Calculated properties

r²SCAN run on rock-salt ZrC (Fm-3m), +2% uniaxial strain along [111], other dimensions held finished: DOS within ~0.2 eV of EF = 0.134 states/eV per atom, E(ε) − E(0) = 7.275 meV atom⁻¹, uniaxial stress (tension positive) = 8.817 GPa
r²SCAN+SOC run on Ti₂Ge (P4/nmm, #129) finished: DOS within ~0.2 eV of EF = 0.845 states/eV per atom
r²SCAN+SOC run on TiTaGe (P4/nmm, #129) finished: DOS within ~0.2 eV of EF = 0.497 states/eV per atom
HSE run on VRuCoSi₃ (R3m, #160), +1% (0001) biaxial strain finished: DOS within ~0.2 eV of EF = 0.398 states/eV per atom, E(ε) − E(0) = 2.984 meV atom⁻¹, average in-plane stress (tensile positive) = 3.362 GPa
HISS run on Heusler ScNi₂Sn (Fm3̄m, #225) finished: DOS within ~0.2 eV of EF = 0.370 states/eV per atom, mean Fermi speed = 6.109 10⁵ m/s
LDA run on CaYAg2Ga4 (Amm2) finished: DOS within ~0.2 eV of EF = 0.330 states/eV per atom
GGA-PBEsol run on V6CuAu (Pm-3) (remark: doubtful) finished: DOS within ~0.2 eV of EF = 1.656 states/eV per atom
GGA-PBEsol run on Pt₇Te (Fm3̄m, #225) finished: DOS within ~0.2 eV of EF = 1.373 states/eV per atom, shear modulus (VRH average) = 31.36 GPa, modulus of elasticity (Hill average) = 90.24 GPa, elastic stiffness constant C11 = 277.5 GPa, elastic stiffness constant C12 = 229.5 GPa, elastic stiffness constant C44 = 37.51 GPa
LDA run on ZrGaTl2 (I4/mmm) finished: DOS within ~0.2 eV of EF = 0.314 states/eV per atom, mean Fermi speed = 7.274 10⁵ m/s
MS0 run on SrNi2Si2 (I4/mmm), -3.6% biaxial strain in the (001) plane, other dimensions held finished: DOS within ~0.2 eV of EF = 0.576 states/eV per atom, E(ε) − E(0) = 34.56 meV atom⁻¹, average in-plane stress (tensile positive) = -9.648 GPa
TPSS run on Ta₇Mo (Cmmm, #65), -2.4% (010) biaxial strain finished: DOS within ~0.2 eV of EF = 1.180 states/eV per atom
r²SCAN+SOC run on HfNb3CN3 (Amm2) finished: DOS within ~0.2 eV of EF = 0.284 states/eV per atom
HISS run on Hf₄N (Cmmm, #65) finished: DOS within ~0.2 eV of EF = 0.243 states/eV per atom
SCAN+rVV10 run on Ti4PtLi (P4/mmm), -0.8% biaxial strain in the (110) plane finished: DOS within ~0.2 eV of EF = 0.542 states/eV per atom
r²SCAN run on InGa₂AsSb₂ (P3m1, #156) finished: DOS within ~0.2 eV of EF = 0.054 states/eV per atom
SCAN run on NiAs-type ScTe finished: DOS within ~0.2 eV of EF = 0.767 states/eV per atom
r²SCAN run on Nb₄C₃ (R3m, #160) finished: DOS within ~0.2 eV of EF = 0.377 states/eV per atom
r²SCAN run on ordered TaW₀.₅Mo₀.₅ (F4̄3m, #216) finished: DOS within ~0.2 eV of EF = 0.709 states/eV per atom, mean Fermi speed = 6.716 10⁵ m/s, shear modulus (VRH average) = 71.21 GPa, modulus of elasticity (Hill average) = 195.1 GPa, elastic stiffness constant C11 = 377.0 GPa, elastic stiffness constant C12 = 184.9 GPa
r²SCAN-L run on MgAuPdZn (F4̄3m, #216) finished: DOS within ~0.2 eV of EF = 0.318 states/eV per atom, mean Fermi speed = 11.04 10⁵ m/s
HSE run on Pd₃Sn₂S₂ (R3̄m, #166) finished: DOS within ~0.2 eV of EF = 0.281 states/eV per atom
HSE run on Sn₃SeS (Cmcm, #63) finished: DOS within ~0.2 eV of EF = 0.277 states/eV per atom
GGA-PBEsol run on RuPtP (F4̄3m, #216) finished: DOS within ~0.2 eV of EF = 0.341 states/eV per atom, mean Fermi speed = 8.483 10⁵ m/s, shear modulus (VRH average) = 101.3 GPa, modulus of elasticity (Hill average) = 269.2 GPa, elastic stiffness constant C11 = 536.9 GPa, elastic stiffness constant C12 = 125.2 GPa
LDA run on LaAl₃ (Pm3̄m, #221) (remark: doubtful) finished: DOS within ~0.2 eV of EF = 0.446 states/eV per atom, mean Fermi speed = 6.189 10⁵ m/s
BEEF-vdW run on MoRu₃Si₄ (R3, #146) finished: DOS within ~0.2 eV of EF = 0.648 states/eV per atom
r²SCAN run on Ga₂AlNAs₂ (Cm, #8) finished: DOS within ~0.2 eV of EF = 0.017 states/eV per atom, shear modulus (VRH average) = 57.82 GPa, modulus of elasticity (Hill average) = 144.2 GPa, Hill-averaged Poisson ratio = 0.247, speed of sound (longitudinal, polycrystalline) = 5.860 km s⁻¹, transverse sound velocity vt of the polycrystalline aggregate = 3.397 km s⁻¹
GGA-PBEsol run on Ba2YPdO6 (Fm-3m) finished: DOS within ~0.2 eV of EF = 0.803 states/eV per atom, shear modulus (VRH average) = 72.27 GPa, modulus of elasticity (Hill average) = 185.5 GPa, elastic stiffness constant C11 = 284.5 GPa, elastic stiffness constant C12 = 71.69 GPa, elastic stiffness constant C44 = 55.54 GPa
LDA run on TaW₃Nb₂ (Cmm2, #35), lattice parameters set to TaW₃Mo₂ values finished: DOS within ~0.2 eV of EF = 0.638 states/eV per atom
r²SCAN run on Sc₃Pd₂Ni (P4/mmm, #123), uniaxial strain ∥ [110]: -3% finished: DOS within ~0.2 eV of EF = 0.585 states/eV per atom, uniaxial stress (tension positive) = -3.572 GPa
optB88-vdW run on YCdCu (I4mm, #107) finished: DOS within ~0.2 eV of EF = 0.783 states/eV per atom, mean Fermi speed = 4.201 10⁵ m/s
AM05 run on MnGaGe (P4/nmm, #129) finished: DOS within ~0.2 eV of EF = 0.721 states/eV per atom, spin polarization near the Fermi level = -57.64 %, largest single-site spin moment (m_max) = 1.712 Bohr magnetons [measured: ordered moment = 1.66 μB (Cu2Sb type, for Mn, M(I) site)]
r²SCAN run on In₄NAs₃ (P3m1, #156), P = 6 GPa finished: DOS within ~0.2 eV of EF = 0.069 states/eV per atom
r²SCAN+SOC run on PtGe₂ (Pnnm, #58), uniaxial strain ∥ [001]: +1.2% finished: DOS within ~0.2 eV of EF = 0.377 states/eV per atom